DFT results

According to r2SCAN, a neutral H interstitial in Mg12RhIn3 (space group P4/mmm) (32-atom cell) has a maximum change in position of a host atom of 0.081 Å. At the r2SCAN level, a neutral Mg-on-Sn antisite in MgLaSn (space group P4/nmm) (24-atom cell) shows an electronic density of states near the Fermi level (within about 0.4 eV) of 0.730 states/eV per atom. At the r2SCAN level, the (001) surface of Sc6MnGa5 (space group Immm, no. 71) (thickness t = 6.9 Å) shows a surface energy σ of 1.34 J/m2. According to r2SCAN, a P substitutional on O in rutile SnO2 (6.25% P doping) has a net spin magnetization integrated over the cell of 1 Bohr magnetons and a maximum local spin moment of 0.525 Bohr magnetons.